At the rev-vdW-DF2 level, Ni(CH2CHCH2)Cp adsorbed on Al/Ni-terminated NiAl(110) precovered with 4.3 C2H5 per nm² (0.94 nm² cell) (remark: this method missed its lab check on clean surfaces) shows an E_f relative to CpNi(allyl)(g) of -0.38 eV and a ΔE_ads relative to the clean surface (positive = weaker adsorption) of 0.22 eV.

According to RPA@PBEsol//r2SCAN+rVV10, the reaction Br(surface) + HF(g) → F(surface) + HBr(g) on Si(100)-(2×1), with one Br on each dimer atom, after replacing 0.8 Br per nm² by F (1.18 nm² cell) (remark: r2SCAN+rVV10 missed its lab check on metals) has an integral reaction energy at this coverage, averaged from zero coverage of -0.09 eV.

At the r2SCAN with HSE06 band edges level, a Ga substitutional on C in Si2CN4 in Aea2, #41 (with the pure elements as reservoirs) (remark: not converged with the cell's size; not checked against measurements) shows a defect formation enthalpy with the Fermi energy at midgap of 2.60 eV and a q minimizing the formation energy E_f(q) at E_F = E_g/2 above the VBM of -1 e.

According to LDA on r2SCAN+rVV10 geometries, a 180° domain wall of (110) orientation in Hf0.75Zr0.25O2 in its polar orthorhombic Pca2_1 structure (a twin that exchanges a and b, by the operation (b,-a,-c), cations ordered with one Zr in each 12-atom cell) (remark: not checked against measurements; the cell's two walls differ) has a domain wall energy per unit area of 557.5 mJ/m² and an energy barrier for collective wall migration by one step (O remains in its cation tetrahedron) of 93.5 mJ/m².

According to DFT (PBEsol), Ti-doped polar orthorhombic Hf0.5Zr0.5O2 (Pca2₁) with Ti on 12.5% of cation sites ((111) film at -2% biaxial strain, one quasi-random Hf14Zr14Ti4O64 cell, lowest unconstrained path found for polarization reversal in 32 formula units) (remark: not checked against measurements) has a ferroelectric switching barrier of 19.2 meV per formula unit.

According to DFT (r2SCAN), a Li substitutional on Zn in sphalerite ZnSe (charge -1, Td symmetry, atom: the defect's Li, with 4 Se as neighbours) has a largest eigenvalue of the on-site force-constant matrix (all other atoms held fixed) of 3.63 eV/Å², an on-site force constant along the intermediate principal axis (all other atoms fixed) of 3.53 eV/Å² and a smallest eigenvalue of the on-site force-constant matrix with all other atoms held fixed of 3.51 eV/Å².

At the PBEsol on HSE06 geometries level, an Al substitutional on Si complexed with a vacancy on the O sublattice in HfSiO4 in I41/amd, #141 (charge 0, spin 1/2, about Cs symmetry, nucleus: Si with 4 O at 1.63 to 1.65 Å, 5.46 Å from the atom with the most spin) shows a site spin magnetisation (Voronoi-cell integration) of 0.004 electrons.

At the DFT (r2SCAN) level, a Ga atom (bonded to 4 O at 1.83 to 1.87 Å) (the lower in coupling of 2 such) in amorphous multicomponent oxide with In, Ga and Zn cations in a mole ratio of 1:3:6 (defect-free, quenched sample 7) (remark: such values missed their lab check; a learned potential made the glass) shows a ⁷¹Ga NMR quadrupolar coupling parameter C_Q of -7.4 MHz and a η_Q of 0.49.